DFT results

* MgSe2Zn (space group P3m1, #156), point defect As(Se) (next to 4 Mg), 1 in 16: GGA-PBE (remark: doubtful: the moment doesn't fit the electron count, so bands are partly filled on this k-mesh) total magnetization of the cell 0.780 μ_B, largest on-site spin moment 0.242 μ_B
* PtZnGa2Al2 (space group R3m), Cd substituting for Al (4-fold site), 25% Cd: GGA-PBEsol near-Fermi-level density of states (DOS, window half-width ≈ 0.4 eV) 0.343 states/eV per atom
* rhombohedral LiNbO3 (space group R3c, #161), point defect Ta(Nb), 1 in 8: GGA-PBEsol lattice parameter a 5.134 angstrom, c 13.81 angstrom, average distance from the dopant site to its 6 nearest neighbors 1.995 angstrom, ΔV_atom/V_atom 0.014 %
* HfSiSe (space group P4/nmm), (100) surface, 3.6 Å film: revPBE (remark: doubtful: it includes the strain energy of another functional's geometry) surface energy σ 1.16 J m⁻²
* (11-20)-oriented MoN2Ti surface (space group P-6m2, #187), 7.0 Å film: GGA-PBEsol surface energy σ 1.57 J m⁻²
* MgZn2Se3 (space group Imm2), (010) surface, 18.3 Å film: GGA-PBEsol valence band maximum below the vacuum level 6.01 eV
* (010)-oriented PdPtSi surface (space group C2/m, #12), 5.9 Å film: GGA-PBE near-Fermi-level density of states (DOS, window half-width ≈ 0.2 eV) 0.337 states/eV per atom
* (0001)-oriented dhcp Al surface (space group P6_3/mmc, #194), 16.4 Å film: SCAN (remark: doubtful: it includes the strain energy of another functional's geometry) surface energy σ 0.98 J m⁻²; vs experimental value: Al (fcc, Fm-3m): mean surface energy = 1.14 J/m²
* Sc3InN4 (space group Pmmm): DFT-LDA calculated band-gap energy 0.54 eV
* (10-10)-oriented AgGeTi surface (space group P-62m, #189), 11.7 Å film: GGA-PBE near-Fermi-level density of states (DOS, window half-width ≈ 0.2 eV) 0.807 states/eV per atom, DOS spin polarization near EF -7.02 %, largest on-site spin moment 0.614 μ_B
* (110)-oriented CuFeMgMo surface (space group P4mm, #99), 5.6 Å film: RPBE near-Fermi-level density of states (DOS, window half-width ≈ 0.2 eV) 1.089 states/eV per atom, DOS spin polarization near EF -22.75 %, largest on-site spin moment 2.678 μ_B
* SiGe (space group Cmc21): GGA-PBE average volume per atom 22.1 A^3/atom
* S2Zr (space group Pca2_1, #29): MACE-MPA-0+D3(BJ) (machine-learned potential) average volume per atom 19.4 A^3/atom
* As3Ca2CsRb4 (space group I4/mmm, #139): DFT-LDA calculated energy gap between occupied and unoccupied states 0.000 eV
* Mg3SSe2 (space group Cmc2_1, #36): PET-OMat-S (machine-learned potential) average volume per atom 25.6 A^3/atom
* Hf2S6Zr (space group R-3, #148), nanosheet, 1 layer: HSE06@PBE valence band maximum below the vacuum level 6.91 eV